DFT results

According to PBEsol on HSE06 bands + SOC, AlGa2ScN4 [P-42m] ((100) biaxial strain, ε = -2.4%) has an electron mobility at 300 K (mean over directions) of 866.4 cm²/(V s), an electron mobility at 300 K (in the strained plane, on average) of 829.1 cm²/(V s) and an electron mobility at 300 K (normal to the strained plane) of 941.0 cm²/(V s).

At the PBEsol on HSE06 bands + SOC level, Al2GaScN4 [P3m1] shows an electron mobility at 300 K (mean over directions) of 44.16 cm²/(V s), an electron mobility at 300 K (in the basal plane) of 66.16 cm²/(V s), an electron mobility at 300 K (along c) of 0.171 cm²/(V s), an electron mobility at 300 K (along the stress) of 0.171 cm²/(V s), an electron mobility at 300 K (across the stress, on average) of 66.16 cm²/(V s) and a hole mobility at 300 K (mean over directions) of 21.18 cm²/(V s).

According to PBEsol on HSE06 bands + SOC, YIn2ScN4 [R3m] has an electron mobility at 300 K (mean over directions) of 197.4 cm²/(V s), an electron mobility at 300 K (in the basal plane) of 210.9 cm²/(V s), an electron mobility at 300 K (along c) of 170.3 cm²/(V s), a hole mobility at 300 K (mean over directions) of 109.0 cm²/(V s), a hole mobility at 300 K (in the basal plane) of 133.3 cm²/(V s) and a hole mobility at 300 K (along c) of 60.36 cm²/(V s).

According to PBEsol on HSE06 bands + SOC, lithium aluminum telluride (LiAlTe2) [P-3m1] has an electron mobility at 300 K (mean over directions) of 139.6 cm²/(V s), an electron mobility at 300 K (in the basal plane) of 159.8 cm²/(V s), an electron mobility at 300 K (along c) of 99.24 cm²/(V s), a hole mobility at 300 K (mean over directions) of 66.86 cm²/(V s), a hole mobility at 300 K (in the basal plane) of 73.82 cm²/(V s) and a hole mobility at 300 K (along c) of 52.95 cm²/(V s).

According to PBEsol on HSE06 bands + SOC, Ga2SSe2 [Imm2] ((001) biaxial strain, ε = -1%) has an electron mobility at 300 K (mean over directions) of 369.2 cm²/(V s), an electron mobility at 300 K (in the strained plane, on average) of 369.8 cm²/(V s), an electron mobility at 300 K (normal to the strained plane) of 368.1 cm²/(V s), a hole mobility at 300 K (mean over directions) of 14.12 cm²/(V s), a hole mobility at 300 K (in the strained plane, on average) of 16.11 cm²/(V s) and a hole mobility at 300 K (normal to the strained plane) of 10.13 cm²/(V s).

According to PBEsol on HSE06 bands + SOC, Li3N [Pm-3m] (+2% uniaxial strain along [001]) has an electron mobility at 300 K (mean over directions) of 532.5 cm²/(V s), an electron mobility at 300 K (along the stress) of 545.5 cm²/(V s), an electron mobility at 300 K (across the stress, on average) of 526.0 cm²/(V s), a hole mobility at 300 K (mean over directions) of 28.46 cm²/(V s), a hole mobility at 300 K (along the stress) of 30.12 cm²/(V s) and a hole mobility at 300 K (across the stress, on average) of 27.63 cm²/(V s).

According to PBEsol on HSE06 bands + SOC, HfZnN2 [P3m1] (pressure: 20 GPa) (remark: doubtful) has an electron mobility at 300 K (mean over directions) of 20.54 cm²/(V s), an electron mobility at 300 K (in the basal plane) of 26.96 cm²/(V s), an electron mobility at 300 K (along c) of 7.704 cm²/(V s), a hole mobility at 300 K (mean over directions) of 164.2 cm²/(V s), a hole mobility at 300 K (in the basal plane) of 200.4 cm²/(V s) and a hole mobility at 300 K (along c) of 91.98 cm²/(V s).

At the PBEsol on HSE06 bands + SOC level, Al4P3Sb [Amm2] (uniaxially strained by +2% along [100]) shows an electron mobility at 300 K (mean over directions) of 496.7 cm²/(V s), an electron mobility at 300 K (along the stress) of 467.7 cm²/(V s), an electron mobility at 300 K (across the stress, on average) of 511.2 cm²/(V s), a hole mobility at 300 K (mean over directions) of 318.3 cm²/(V s), a hole mobility at 300 K (along the stress) of 642.8 cm²/(V s) and a hole mobility at 300 K (across the stress, on average) of 156.0 cm²/(V s).

At the PBEsol on HSE06 bands + SOC level, GaInSc2N4 [Amm2] shows an electron mobility at 300 K (mean over directions) of 683.0 cm²/(V s), an electron mobility at 300 K (along the stress) of 711.0 cm²/(V s), an electron mobility at 300 K (across the stress, on average) of 669.0 cm²/(V s), a hole mobility at 300 K (mean over directions) of 43.72 cm²/(V s), a hole mobility at 300 K (along the stress) of 44.60 cm²/(V s) and a hole mobility at 300 K (across the stress, on average) of 43.28 cm²/(V s).

At the PBEsol on HSE06 bands + SOC level, SiH [P-3m1] (remark: doubtful) shows an electron mobility at 300 K (mean over directions) of 188.9 cm²/(V s), an electron mobility at 300 K (in the basal plane) of 263.5 cm²/(V s), an electron mobility at 300 K (along c) of 39.61 cm²/(V s), a hole mobility at 300 K (mean over directions) of 150.0 cm²/(V s) and a hole mobility at 300 K (in the basal plane) of 221.8 cm²/(V s).

According to PBEsol on HSE06 bands + SOC, PbHfO3 [R3m] has an electron mobility at 300 K (mean over directions) of 72.60 cm²/(V s), an electron mobility at 300 K (in the basal plane) of 72.00 cm²/(V s) and an electron mobility at 300 K (along c) of 73.82 cm²/(V s).

According to PBEsol on HSE06 bands + SOC, AlInPAs [P3m1] (uniaxially strained by -4.5% along [1-100]) has an electron mobility at 300 K (mean over directions) of 266.6 cm²/(V s), an electron mobility at 300 K (across the stress, on average) of 341.2 cm²/(V s), a hole mobility at 300 K (mean over directions) of 305.1 cm²/(V s), a hole mobility at 300 K (along the stress) of 623.3 cm²/(V s) and a hole mobility at 300 K (across the stress, on average) of 146.0 cm²/(V s).

At the PBEsol on HSE06 bands + SOC level, ZnMgSe2 [P-4m2] shows an electron mobility at 300 K (mean over directions) of 440.9 cm²/(V s), an electron mobility at 300 K (in the basal plane) of 441.7 cm²/(V s), an electron mobility at 300 K (along c) of 439.3 cm²/(V s), an electron mobility at 300 K (in the strained plane, on average) of 441.7 cm²/(V s), an electron mobility at 300 K (normal to the strained plane) of 439.3 cm²/(V s) and a hole mobility at 300 K (mean over directions) of 30.24 cm²/(V s).

At the PBEsol on HSE06 bands + SOC level, 2H-silver aluminate (under +3.38% shear between [11-20] and [0001]) shows an electron mobility at 300 K (mean over directions) of 100.7 cm²/(V s).

According to PBEsol on HSE06 bands + SOC, AlBN2 [Pc] (uniaxially strained by +1% along [001]) has an electron mobility at 300 K (mean over directions) of 229.2 cm²/(V s), an electron mobility at 300 K (along the stress) of 302.4 cm²/(V s) and an electron mobility at 300 K (across the stress, on average) of 192.5 cm²/(V s).

At the PBEsol on HSE06 bands + SOC level, SnHfS4 [P3m1] ((0001) biaxial strain, ε = +1.5%) shows an electron mobility at 300 K (mean over directions) of 25.72 cm²/(V s), an electron mobility at 300 K (in the strained plane, on average) of 37.99 cm²/(V s), an electron mobility at 300 K (normal to the strained plane) of 1.166 cm²/(V s), a hole mobility at 300 K (mean over directions) of 12.97 cm²/(V s), a hole mobility at 300 K (in the strained plane, on average) of 5.796 cm²/(V s) and a hole mobility at 300 K (normal to the strained plane) of 27.32 cm²/(V s).